DFT results

In<sub>2</sub>GaP<sub>2</sub>As in Imm2, (100) facet, 8.2 Å film
functional: PET-OMAD-S+D3(BJ) (machine-learned potential)
surface energy per unit area: 0.91 J m⁻²